DFT results

Within SevenNet-l3i5 (machine-learned potential), neutral Sn on the As site (SnAs) in triclinic Ba₂GaSnAs (space group P1̄, triclinic) (30-atom cell, from the pure elements) is found to have a formation energy of 1.87 eV. A Se-for-N substitution (SeN) in hexagonal Zr₂InN (space group P6₃/mmc, hexagonal) (1 in 8) was studied in HSE, where its density of states within about 0.4 eV of the Fermi level equals 0.340 states/eV per atom. Within GGA-PBEsol, a neutral Cl vacancy (VCl) in triclinic Ba₂NiTe₄O₁₀Cl₂ (space group P1̄, triclinic) (38-atom cell) is found to have a net spin moment of the cell of 3 μB and a largest spin moment on one atom of 1.472 μB. The (112̄0) face of trigonal BaIrPtO₆ (space group P312, trigonal) (10.6 Å film) was studied in r²SCAN, where its ionization energy equals 5.67 eV. Within HSE, a Ga-for-Ge substitution (GaGe) in orthorhombic GeSi₅ (space group Amm2, orthorhombic) (1 in 12) (remark: doubtful: the k-mesh, or the interpolation on it, may be too coarse) is found to have a computed widest gap near the Fermi level of 0.771 eV. Within r²SCAN, the (100) face of triclinic CuWO₄ (4.6 Å film) (remark: not the ground state) is found to have an ionization energy of 6.00 eV. The (010) surface of In4GaP4Sb (space group Imm2) (8.4 Å film) was studied in HSE, where its computed smallest direct gap equals 1.183 eV. The (112̄0) face of rhombohedral NaCd₄P₃ (space group R3̄m, rhombohedral) (8.6 Å film) was studied in PBEsol+D3(BJ), where its electron affinity equals 3.95 eV. The (100) face of monoclinic SrSeO₃ (space group P2₁/m, monoclinic) (4.2 Å film) was studied in HSE12, where its electron affinity equals 0.85 eV. Within r2SCAN+rVV10, the (100) face of tetragonal Mg₃Hg₂Se₅ (space group I4̄m2, tetragonal) (6.4 Å film) is found to have a surface energy of 0.51 J/m2. Within r²SCAN, the (112̄0) face of rhombohedral Co₄PtNi₃ (space group R3m, rhombohedral) (5.1 Å film) is found to have a surface energy of 2.26 J/m2. Within GGA-PBEsol, the (010) face of orthorhombic RuNi₄ (space group Immm, orthorhombic) (5.3 Å film) is found to have a surface energy of 2.77 J/m2. Within r²SCAN, a neutral Ni vacancy (VNi) (next to 10 Ni and 2 Sn) in rhombohedral Ni₅Sn (space group R32, rhombohedral) (24-atom cell) is found to have a density of states within about 0.4 eV of the Fermi level of 1.128 states/eV per atom, a spin polarisation near the Fermi level of -51.05 % and a largest spin moment on one atom of 0.631 μB. A Te-for-Br substitution (TeBr) in monoclinic HfCl₂Br₂ (space group P2/c, monoclinic) (1 in 12) was studied in rVV10, where its net spin moment of the cell equals 1 μB and its largest spin moment on one atom equals 0.470 μB. Within HSE, the (10-10) surface of AgIn (space group P6/mmm) (8.2 Å film) is found to have a computed band gap of 0.00 eV. monoclinic Y₄O₂IBr₃ (space group Cm, monoclinic) was studied in MACE-MPA-0 (machine-learned potential) (remark: doubtful: it includes the strain energy of another functional's geometry), where its energy of mixing from Y2OBr2 and Y2OI2 in the C2/m structure equals 3.136 meV/atom. A neutral W vacancy (VW) in monoclinic Ta₆WC₇ (space group C2/m, monoclinic) (56-atom cell) was studied in TASK, where its density of states within about 0.4 eV of the Fermi level equals 0.273 states/eV per atom. A neutral Nb vacancy (VNb) in cubic ZrNbMn₄ (space group F4̄3m, cubic) (24-atom cell, from the pure elements) was studied in r²SCAN, where its formation energy equals 3.81 eV. triclinic Cs₄Te₃Se₃ (space group P1, triclinic) was studied in r²SCAN, where its hole mass (harmonic mean over directions) equals 1.661 m_e and its energy of mixing from Cs2Te3 and Cs2Se3 in the Cmc21 structure equals -34.76 meV/atom. Within GGA-PBEsol, the (100) face of tetragonal Hf₂TiCrN₄ (space group I4̄m2, tetragonal) (8.8 Å film) is found to have a surface energy of 1.36 J/m2. Within GGA-PBEsol, tetragonal PtPd₃Au₂ (space group P4/mmm, tetragonal) is found to have an elastic constant C33 of 235.4 GPa, an elastic constant C44 of 79.64 GPa, a Poisson's ratio (Hill average) of 0.394, a longitudinal speed of sound in a polycrystal of 4.060 km/s, a transverse speed of sound in a polycrystal of 1.696 km/s and an elastic Debye temperature of 229.6 K. A Se-for-Te substitution (SeTe) (site 1 of 2) in orthorhombic MgCdTe₂ (space group Pmc2₁, orthorhombic) (12.5% Se) was studied in evGW@r2SCAN, where its computed widest gap near the Fermi level equals 2.443 eV and its computed gap between filled and empty levels equals 2.443 eV. The (001) surface of IrInO4 (space group P2/c) (7.9 Å film) was studied in SCAN+rVV10, where its computed band gap equals 0.00 eV. Within r²SCAN, a Cd-for-Bi substitution (CdBi) (site 2 of 4) in a sheet of Bi₄Sb₂S₂Te₇ (25% Cd) is found to have a computed widest gap near the Fermi level of 1.083 eV and a computed gap between filled and empty levels of 0.000 eV.